First-principles data

crystal & system & functional & remark & electron-impact TICS at 12 eV [Å²] & electron-impact TICS at 15 eV [Å²] & electron-impact TICS at 20 eV [Å²] & electron-impact TICS at 30 eV [Å²] & electron-impact TICS at 50 eV [Å²] & electron-impact TICS at 70 eV [Å²] \\
\hline
gaseous BCl & name: boron monochloride & binary-encounter-Bethe (BEB) theory on Hartree-Fock orbitals with an ωB97M-V threshold & not checked against measurements & 0.279 & 0.798 & 2.01 & 3.63 & 4.83 & 5.01 \\
gaseous WSF4 & name: tetrafluorosulfidotungsten & binary-encounter-Bethe (BEB) theory on Hartree-Fock orbitals with an ωB97M-V threshold & not checked against measurements; Hartree-Fock's electronic state may differ from DFT's & 0.0616 & 0.671 & 1.95 & 5.08 & 8.28 & 9.50 \\